When a freestanding sheet of ordered Sn0.5Ge0.5Se1.25S0.75 is calculated with GLLB-SC, the orientationally averaged effective hole mass (harmonic average) is 0.386 m₀.